Computed values

Q: What does DFT-r2SCAN give for an O atom (bonded to 1 In, 2 Ga and 1 Zn; 3.94 Å from the defect) at an O vacancy (charge +2; the missing O was bonded to 2 In and 1 Zn; nearest metals In at 2.2 Å, In at 2.4 Å, Zn at 2.6 Å, Zn at 3.7 Å and Zn at 3.7 Å) in low-density non-crystalline InGaZnO4 (mass density 5.53 g/cm³) (remark: such values missed their lab check; a learned potential made the glass)?
A: The ¹⁷O C_Q is 4.02 MHz and the EFG tensor asymmetry is 0.10.